First-principles data

Formula & Space group & Functional & Colour CIELAB (L*) & Colour CIELAB (a*) & Colour CIELAB (b*) & Colour CIELAB (C*) \\
\hline
Bi₂RhNi & P-3m1 & DFT (r2SCAN) & 77 & 7 & 0.00 & 7 \\
Al₃Ga₄ZnLa₂ & P-4m2 & DFT (r2SCAN) & 82 & 1 & -1 & 1 \\
Bi₃Sn₂Au₃ & Cmcm & r2SCAN+rVV10 & 88 & 1 & 0.00 & 1 \\
IrY₄Ge₈ & Pmm2 & DFT (r2SCAN) & 73 & 2 & 0.00 & 2 \\
Sn₃PtBa₂ & Fmmm & DFT (r2SCAN) & 71 & -3 & 4 & 5 \\
In₄Zn₂Ba₃ & C2/m & DFT (r2SCAN) & 80 & 1 & 6 & 6 \\
SnZr₂Hf & P4/mmm & DFT (r2SCAN) & 75 & 3 & -4 & 5 \\
GaRh₂Y & Fm-3m & DFT (r2SCAN) & 71 & 6 & -6 & 8 \\
Al₃Pt₂MgCa₂ & Cm & DFT (r2SCAN) & 76 & 8 & 5 & 9 \\
Tb12Re5C15 & P-62m & DFT (r2SCAN) & 71 & 1 & 0.00 & 1 \\
Ga₄Pd₃Ca₂Si & P-4m2 & DFT (r2SCAN) & 81 & 2 & 10 & 10 \\
In₆Au₄K & P-6m2 & DFT (r2SCAN) & 88 & 2 & 1 & 2 \\